DFT results

crystal  symmetry  theory  result
barium yttrium manganese telluride Ba$_{2}$YMnTe$_{5}$  Cmc2$_{1}$, #36  r2SCAN+rVV10  band centre from the Fermi level (filled shells, Te 5s) -10.18 eV; electrons per atom (filled shells, Te 5p) 4.9; band centre from the Fermi level (filled shells, Te 5p) -1.72 eV
S1 Sb2 Y3  Immm, #71  r2SCAN+rVV10  band centre from the Fermi level (filled shells, S 3p) -5.03 eV
rubidium rhodium plutonium sulfide RbRhPuS$_{3}$  P2$_{1}$/m, #11  r2SCAN+rVV10  band centre from the Fermi level (filled shells, Pu 5f) -1.23 eV; electrons per atom (filled shells, S 3p) 4.5; band centre from the Fermi level (filled shells, S 3p) -3.47 eV
barium tin telluride BaSn$_{5}$Te$_{7}$  Cmcm, #63  r2SCAN+rVV10  band centre from the Fermi level (filled shells, Te 5s) -11.12 eV; electrons per atom (filled shells, Te 5p) 4.5; band centre from the Fermi level (filled shells, Te 5p) -2.50 eV